DD-PBE0 on HSE06 geometries predicts that the Au_Ge defect in rutile germanium dioxide (charge 0, spin 1/2, about C2h symmetry, nucleus: Ge with 6 O at 1.86 to 1.91 Å, 3.47 Å from the atom with the most spin, mean of 4 alike) (remark: the isotropic part lacks core polarization) has an isotropic ⁷³Ge hyperfine constant of -1.43 MHz and a ⁷³Ge anisotropic hf coupling A_aniso (A∥ = A_iso + 2A_aniso) of -0.14 MHz.

PBEsol on HSE06 geometries predicts that the Y_Ge defect in diamond-cubic germanium (at the measured lattice, charge 0, spin 1/2, about C3v symmetry, nucleus: Ge with 4 Ge at 2.43 to 2.61 Å and 1 Y at 2.92 Å, 5.68 Å from the atom with the most spin, mean of 3 alike) (remark: this charge is never the stable one; probably depends on the cell's size; sensitive to the k-mesh; the isotropic part lacks core polarization) has an isotropic ⁷³Ge hyperfine constant of -5.28 MHz and a ⁷³Ge anisotropic hf coupling A_aniso (A∥ = A_iso + 2A_aniso) of -1.42 MHz.